{"formula": "cubic Sc6Sn2N(111) surface", "sg": "Fm-3m, cubic", "case": "film thickness 5.1 Å", "xc": "r²SCAN", "E_vac − EF [eV]": 3.89}
{"formula": "orthorhombic SrCaAuAl(110) surface", "sg": "Amm2, orthorhombic", "case": "film thickness 6.2 Å", "xc": "r²SCAN", "E_vac − EF [eV]": 3.09}
{"formula": "monoclinic In3Ga4AlSb8", "sg": "Cm, monoclinic", "case": "neutral antisite Al on the In sublattice (Al_{In}) (site 2 of 3), relative to the pure elements, supercell of 48 atoms", "xc": "HSE", "remark": "doubtful: it includes the strain energy of another functional's geometry", "ΔEf [eV]": -0.23}
{"formula": "rhombohedral Mg4Au3In(10-10) surface", "sg": "R-3m, rhombohedral", "case": "film thickness 5.4 Å", "xc": "HISS", "calculated VBM–CBM gap [eV]": 0.00}
{"formula": "MgTi4InN2", "sg": "P-6m2", "xc": "r2SCAN+D3(BJ)-ATM", "remark": "doubtful: it includes the strain energy of another functional's geometry", "heat of formation [eV atom⁻¹]": -1.15}
{"formula": "cubic MnNiSn", "sg": "F-43m, cubic", "xc": "GGA-PBEsol", "a-axis lattice constant [Å]": 5.784}
{"formula": "tetragonal BaRu2BP", "sg": "I4mm, tetragonal", "case": "neutral B self-interstitial (B_{i}), supercell size: 25 atoms", "xc": "HSE", "average DOS within approximately ±0.4 eV of the Fermi level [states/eV per atom]": 0.336}
{"formula": "trigonal CaPdIn", "sg": "P31m, trigonal", "case": "Pt replacing Pd (Pt_{Pd}) (next to 3 Ca and 6 In), on 1 of 9 sublattice sites", "xc": "r2SCAN+SOC", "average DOS within approximately ±0.4 eV of the Fermi level [states/eV per atom]": 0.462}
{"formula": "Ba2V2O7", "sg": "P-1", "case": "Mo substituting for V (5-fold site), 1 in 8", "xc": "HSE", "a-axis lattice constant [Å]": 7.139, "length of lattice vector b [Å]": 7.448, "cell parameter along the c axis [Å]": 7.642, "⟨dNN⟩ (dopant site, 5-fold coordination) [Å]": 1.908, "relative change in mean atomic volume [%]": 1.075}
{"formula": "CdZnS2", "sg": "Cm", "case": "Ga substituting for Cd (site 1 of 2), 1 in 8", "xc": "HSE", "remark": "doubtful: it includes the strain energy of another functional's geometry", "ΔE_sub [eV]": 1.42}
{"formula": "trigonal Ru5Co", "sg": "P-3m1, trigonal", "case": "Ag replacing Ru (Ag_{Ru}) (site 5 of 5), with 10% silver", "xc": "DFT-LDA", "average DOS within approximately ±0.4 eV of the Fermi level [states/eV per atom]": 0.954, "DOS spin polarization near EF [%]": -2.11, "total spin magnetic moment of the cell [μB]": 2.026, "largest atomic spin magnetic moment [μB]": 1.074}
{"formula": "hexagonal CmCl3(10-10) surface", "sg": "P63/m, hexagonal", "case": "film thickness 6.4 Å", "xc": "HSE", "remark": "doubtful: it includes the strain energy of another functional's geometry", "specific surface energy [J m⁻²]": 0.07}
{"formula": "tetragonal strontium titanium oxide", "sg": "I4/mcm, tetragonal", "case": "As replacing Ti (As_{Ti}), on 1 of 8 sublattice sites", "xc": "r²SCAN", "remark": "doubtful: the moment doesn't fit the electron count, so bands are partly filled on this k-mesh", "total spin magnetic moment of the cell [μB]": 0.630, "largest atomic spin magnetic moment [μB]": 0.132}
{"formula": "trigonal AlGa3S4F4", "sg": "P3m1, trigonal", "xc": "DD-PBE0", "calculated VBM–CBM gap [eV]": 5.79}
{"formula": "CsTl4I5", "sg": "Immm", "case": "(100) surface, 9.9 Å film", "xc": "GGA-PBEsol", "calculated VBM–CBM gap [eV]": 2.61}
{"formula": "monoclinic NaLiMnI2Br2", "sg": "C2, monoclinic", "xc": "TASK", "calculated VBM–CBM gap [eV]": 4.46}
{"formula": "orthorhombic Ag2SiS3", "sg": "Cmc21, orthorhombic", "xc": "SG4", "calculated largest gap near EF [eV]": 1.174, "calculated electronic gap between occupied and empty levels [eV]": 1.174}
{"formula": "trigonal Zr3FeAl3Si2", "sg": "P31m, trigonal", "case": "neutral Si vacancy defect (v_{Si}), relative to the pure elements, supercell of 27 atoms", "xc": "DFT-LDA", "remark": "doubtful: it includes the strain energy of another functional's geometry", "ΔEf [eV]": 2.67}
{"formula": "hexagonal CoGa2Al6(10-10) surface", "sg": "P-62m, hexagonal", "case": "film thickness 11.8 Å", "xc": "OFR2", "remark": "doubtful: it includes the strain energy of another functional's geometry", "specific surface energy [J m⁻²]": 0.99}
{"formula": "Y4CN", "sg": "Imma", "case": "(110) surface, 7.5 Å film", "xc": "r2SCAN+rVV10+SOC", "E_vac − EF [eV]": 2.65}
{"formula": "Na2RuF6", "sg": "P-31m", "case": "neutral F vacancy, 27-atom cell", "xc": "r²SCAN", "maximum host-atom displacement Δr_max [Å]": 0.252}
{"formula": "tetragonal TiV2N", "sg": "P4/nmm, tetragonal", "xc": "rev-vdW-DF2", "calculated VBM–CBM gap [eV]": 0.00}
{"formula": "rhombohedral Li2MnTeO6", "sg": "R3, rhombohedral", "case": "Nb replacing Te (Nb_{Te}), on 1 of 4 sublattice sites", "xc": "HSE", "remark": "doubtful: the run may have ended in a false, metastable or unconverged electronic or spin state", "calculated largest gap near EF [eV]": 2.179, "calculated electronic gap between occupied and empty levels [eV]": 0.000}
{"formula": "tetragonal ZnAl(110) surface", "sg": "P4/mmm, tetragonal", "case": "film thickness 11.9 Å", "xc": "DFT-LDA", "remark": "doubtful: it includes the strain energy of another functional's geometry", "specific surface energy [J m⁻²]": 1.12}